Calculated properties

PET-OMat-S (machine-learned potential) gives orthorhombic Ti4RuCu3 (Pmm2, #25) a bulk modulus of 132 GPa.

PET-OMAD-S (machine-learned potential) gives tetragonal Cu3NbSe4 (I-42m, #121) a bulk modulus of 75 GPa.

PET-MAD-S 1.6 (machine-learned potential) gives orthorhombic Ba2GaBi2 (Cmc21, #36) a bulk modulus of 26 GPa.

GGA-PBEsol gives monoclinic Fe2Pt3Co7 (C2/m, #12) a bulk modulus of 235 GPa.

PET-OMat-S (machine-learned potential) predicts that orthorhombic ZrWCr4 (Pmma, #51) has a bulk modulus of 215 GPa.

GGA-PBEsol predicts that tetragonal Na2GaBO4 (I-4, #82) has a bulk modulus of 102 GPa.

PET-OMat-S (machine-learned potential) predicts that monoclinic YHfFe2CGe2 (Cm, #8) has a bulk modulus of 140 GPa.

LDA gives PbO (Fm-3m) a bulk modulus of 110 GPa. In experiments on PbO (massicot, Pbcm), the bulk modulus is 22.7 GPa (single crystal, isothermal, single-crystal XRD compression).

MACE-MPA-0 (machine-learned potential) gives Ti5N4 (I4/m) a bulk modulus of 215 GPa.

GGA-PBEsol gives hexagonal In3NiAl3Ge2 (P-62m, #189) a bulk modulus of 77 GPa.

r²SCAN+rVV10 gives Pt4TiSSe9 (P3m1) a bulk modulus of 43 GPa.

MACE-MPA-0 (machine-learned potential) predicts that monoclinic Zr3Ni4Zn2 (C2/m, #12) has a bulk modulus of 117 GPa.

r²SCAN predicts that hexagonal TiCo7 (P-6m2, #187) (remark: doubtful) has a bulk modulus of 206 GPa.

MACE-MPA-0 (machine-learned potential) gives orthorhombic Ta4Pd (Fmmm, #69) a bulk modulus of 199 GPa.

SevenNet-0+D3(BJ) (machine-learned potential) gives rhombohedral Sc2CF2 (R-3m, #166) a bulk modulus of 102 GPa.

r²SCAN predicts that Ba5As2OTe (P4/mmm) has a bulk modulus of 37 GPa.

PET-OMat-S (machine-learned potential) gives rhombohedral Ni2CrTaO6 (R3, #146) a bulk modulus of 187 GPa.

GGA-PBEsol predicts that BaSnV2O8 (P-3m1) (on the lattice of BaTiV2O8) has a bulk modulus of 93 GPa.

r²SCAN gives trigonal In6P3AsSb2 (P3m1, #156) a bulk modulus of 56 GPa.

PET-OMat-S (machine-learned potential) predicts that tetragonal TaNbN (P4/nmm, #129) has a bulk modulus of 248 GPa.

PET-OMAD-S+D3(BJ) (machine-learned potential) predicts that rhombohedral Al7As5Sb2 (R3m, #160) has a bulk modulus of 66 GPa.

rVV10 gives triclinic C2H8ClNOPb (P-1, #2) a bulk modulus of 9 GPa.

PET-OMat-S (machine-learned potential) predicts that orthorhombic TaVNi4 (Pmmn, #59) has a bulk modulus of 203 GPa.

PET-OMat-S (machine-learned potential) predicts that orthorhombic ScPtCoCu (Pmmm, #47) has a bulk modulus of 146 GPa.